Calculations on Y5RhZn4 [P4/mmm] with r2SCAN yield a formation enthalpy of -0.5 eV/atom.
With r2SCAN, we obtain for BaMg2PtGe [I4mm] a formation enthalpy of -0.7 eV/atom.
Calculations on K3Na(BO3)2 [P-3m1] with r2SCAN yield a formation enthalpy of -2.0 eV/atom.
With r2SCAN+rVV10, we obtain for C13H17ClN4O4 [P21] a formation enthalpy of -0.3 eV/atom.